Simulation summary

Formula & Symmetry & System & Method & Remark & Result \\
\hline
V3W3Mo2 (010) & Immm & 8.7 Å film & r2SCAN & - & N(E) within ~0.2 eV of EF 0.699 states/eV per atom \\
FeNi2 & - & (001) thin film, about 9 Å thick & HSE06 & - & N(E) within ~0.2 eV of EF 0.221 states/eV per atom; degree of spin polarisation around EF -16.03 %; max. atomic spin moment ms 3.321 μB \\
Zr4ZnSb (101) & P4/mcc & 6.5 Å film & r2SCAN & - & N(E) within ~0.2 eV of EF 1.101 states/eV per atom \\
Pt2Au3 & R-3m & - & PBEsol & - & N(E) within ~0.2 eV of EF 0.452 states/eV per atom \\
HfZrN (11-20) & P3m1 & 11.3 Å film & r2SCAN & - & N(E) within ~0.2 eV of EF 0.645 states/eV per atom \\
Zr5Mo & P4/mmm & - & r²SCAN+SOC & - & N(E) within ~0.2 eV of EF 1.497 states/eV per atom \\
TiRhP & P-62m & (10-10) surface, 16.2 Å film & r2SCAN & - & N(E) within ~0.2 eV of EF 0.764 states/eV per atom \\
Ca3AuIn3Ge2 (10-10) & P-62m & 6.3 Å film & r2SCAN & - & N(E) within ~0.2 eV of EF 0.745 states/eV per atom \\
GdRhSi (110) & Pnma & 3.7 Å film & HISS & - & N(E) within ~0.2 eV of EF 0.362 states/eV per atom; degree of spin polarisation around EF 5.41 %; max. atomic spin moment ms 7.274 μB \\
CuZn3Ga (110) & Cmcm & 8.1 Å film & LDA & - & N(E) within ~0.2 eV of EF 0.330 states/eV per atom \\
TaW6 & I4/mmm & - & r²SCAN-L & - & N(E) within ~0.2 eV of EF 0.341 states/eV per atom \\
NbSn2 & I4/mmm & - & HSE06 & - & N(E) within ~0.2 eV of EF 0.310 states/eV per atom; mean magnitude of the group velocity on the Fermi surface 7.316 10⁵ m/s \\
Dy2CuGa & P4/mmm & - & HSE06 & not the ground state & N(E) within ~0.2 eV of EF 0.576 states/eV per atom; degree of spin polarisation around EF 25.74 %; max. atomic spin moment ms 5.121 μB \\
Ag4Cu & Cmcm & - & LDA & - & N(E) within ~0.2 eV of EF 0.258 states/eV per atom \\
Pd5Sn & C2/m & (100) surface, 12.4 Å film & rev-vdW-DF2 & - & N(E) within ~0.2 eV of EF 0.889 states/eV per atom \\
Sc4SiPS2 & - & (100) thin film, about 10 Å thick, with Lu for the outermost Sc & SOGGA & doubtful & N(E) within ~0.2 eV of EF 0.255 states/eV per atom \\